First-principles data

Ga2Al2As3Sb (Cmm2), +3% [010] uniaxial strain, lateral dimensions fixed by PBEsol+D3(BJ) → calculated band gap 0.17 eV
Nb2Mo2CN2 (Imm2) by PBEsol → volume 11.3 Å³ per atom
Be4Te3O (P-43m) by SevenNet-0 (machine-learned potential) → volume 17.5 Å³ per atom
Ca2LaAlN (P4/mmm) by HSE06 → volume 24.7 Å³ per atom
TaTi2Mo5 (I4/mmm) by r2SCAN → resistivity from phonons at 300 K (in the basal plane) 12.77 μΩ cm, resistivity from phonons at 300 K (along c) 12.30 μΩ cm, electron-phonon coupling constant λ 0.696, electrons' mean free path at 300 K 5.248 nm
KTlTeSe4 (Cm) by PET-OMat-S (machine-learned potential) → volume 31.2 Å³ per atom
Nb3TiCN2 (Immm) by r2SCAN → formation energy -1.08 eV per atom
Rb2H4SeSI2 (Pmm2) by r2SCAN → mean distance from S to its 2 nearest neighbours 1.354 Å
Zr2MoAu (Fm-3m) by PBEsol → phonon-limited resistivity at 300 K 20.4 μΩ cm
Cr3MnSn2 (P4mm) by HSE06 → bulk modulus 197 GPa
BaGeAs2O8 (C2/m), biaxially strained by +0.5% in the (001) plane by r2SCAN (remark: without LO-TO splitting) → highest zone-center phonon 931 cm⁻¹
Pt2Ge3S2Se3 (R3m), under 0.5 GPa pressure by PBEsol → calculated band gap 0.00 eV
double perovskite K2LiAlH6, biaxially strained by +1.6% in the (001) plane by PET-OMat-S (machine-learned potential) → volume 12.2 Å³ per atom
Sr3V2O8 (R-3m), biaxially strained by -1.2% in the (0001) plane by mBJ → calculated smallest direct gap 4.529 eV; vs expt.: unstrained Sr3V2O8 (rhombohedral, R-3m): optical gap 3.85 eV (fundamental absorption boundary, optical absorption)
TiIr2Ga (I4/mmm) by PET-OMat-S (machine-learned potential) → elastic constant C44 95.95 GPa, Poisson's ratio (Hill average) 0.329, longitudinal speed of sound in a polycrystal 4.898 km/s, transverse speed of sound in a polycrystal 2.473 km/s, elastic Debye temperature 337.5 K
MgPt2Ni (Cmmm), +6.75% shear strain between [010] and [100] by r²SCAN+SOC → density of states within about 0.2 eV of the Fermi level 0.652 states/eV per atom, largest spin moment on one atom 0.821 μB, largest orbital moment on one atom, in size 0.036 μB